Computed values

Q: What does r2SCAN+SOC + Boltzmann transport with a constant mean free path give for the Li-Ca-Sn compound LiCaSn [P6̄m2, no. 187] (structure optimized with r2SCAN) (remark: not checked against measurements)?
A: The three-axis-averaged transverse orbital Δρ/ρ(0) at Bℓ = 100 T nm (ℓ the mean free path) is 1.6 %, the three-axis-averaged transverse orbital Δρ/ρ(0) at Bℓ = 1000 T nm (ℓ the mean free path) is 43 %, the longitudinal orbital MR ratio [ρ(B) − ρ(0)]/ρ(0) at Bℓ = 100 T nm, three-axis mean is 0.14 % and the longitudinal orbital MR ratio [ρ(B) − ρ(0)]/ρ(0) at Bℓ = 1000 T nm, three-axis mean is 1.3 %.